Computed values

r2SCAN+rVV10 gives the reaction SnH2* → SnH* + H* (decomposition of an adsorbed fragment; the group's H moves to a surface Ge atom that is bonded to its site) bridging neighbouring atoms of two dimers in one row (Ge and Ge) on Ge(001) 2×1 surface without co-adsorbates (2.56 nm² cell) (remark: a state with two lone dangling bonds may have a lower, spin-polarized form; the surface rearranged as it relaxed) a length of the new H-Ge bond in the product of 1.54 Å.